Calculated properties

| Compound | Symmetry | Case | Method | Remark | Result |
|---|---|---|---|---|---|
| ZB indium monophosphide | - | defect pair of a substitutional Cd impurity at the In site and a substitutional Mg impurity at the In site | HSE06 | the host may rearrange around Cd_In–Mg_In(0); shallow levels aren't counted | highest stable charge 0 e |
| hafnon (hafnium(IV) silicate) | - | defect pair of a substitutional P impurity at the Si site and a H interstitial defect | HSE06 | - | binding energy (positive if they attract) (P_Si(+1) + H_i(+1) → P_Si–H_i(+2)) -0.37 eV; binding energy (positive if they attract) (P_Si(+1) + H_i(-1) → P_Si–H_i(0)) 0.65 eV; binding energy (positive if they attract) (P_Si(-1) + H_i(-1) → P_Si–H_i(-2)) 0.10 eV |
| wurtzite zinc monoxide | P6₃mc, #186 | substitutional S impurity at the O site | PBE0 | the host may rearrange around S_O(+2) | metastable transition level above valence band (+2/+1) 0.58 eV |
| CaRe₃(OH)₃S₄·3H₂O | P3̄, #147 | - | r2SCAN+rVV10 | - | layer ionisation energy 4.77 eV; layer electron affinity 1.86 eV; layer thickness between outermost nuclei 9.26 Å; layer strain when freed 2.8 %; layer spacing in the crystal 9.29 Å; shortest contact between layers 1.72 Å |